{"compound": "Li7Au2N3", "space_group": "R-3m", "method": "DFT (r2SCAN)", "remark": "doubtful: it includes the strain energy of another functional's geometry", "heat of formation [eV atom⁻¹]": -0.34}
{"compound": "PtHg2GaPb2", "space_group": "R-3m", "system": "substitutional Al on the Pt site (AlPt), site fraction 1/4", "method": "DFT-PBE", "energy of substitution [eV]": 0.97}
{"compound": "NbMo3S8", "space_group": "Pmm2", "system": "substitutional P on the S site (PS) (site 3 of 4), dopant: P, 12.5%", "method": "DFT (LDA)", "remark": "doubtful", "mean density of states in a window of roughly ±0.4 eV centred on E_F [states/eV per atom]": 0.366}
{"compound": "Al4B4N4As3P", "space_group": "P-6m2", "method": "r²SCAN+rVV10", "remark": "doubtful: it includes the strain energy of another functional's geometry", "enthalpy of mixing ΔH_mix from the P-6m2 end members AlBNAs and AlBNP [meV atom⁻¹]": -3.359}
{"compound": "zinc-blende ZnO", "system": "neutral F interstitial (F_i), Zn-rich limit, 32-atom supercell", "method": "DFT-PBE", "energy of formation [eV]": 0.32}
{"compound": "NiAl5", "space_group": "Cmmm", "method": "DFT-PBE", "heat of formation [eV atom⁻¹]": -0.15}
{"compound": "CsKH6SnO6", "space_group": "R3", "method": "MACE-MPA-0 (machine-learned potential)", "incompressibility [GPa]": 25}
{"compound": "CdI2-type hafnium(IV) selenide", "method": "PBE+D3(BJ)", "lattice parameter a [Å]": 3.716, "c lattice constant [Å]": 6.066, "experimental value": "a = 3.748, c = 6.159 Å (octahedral coordination)"}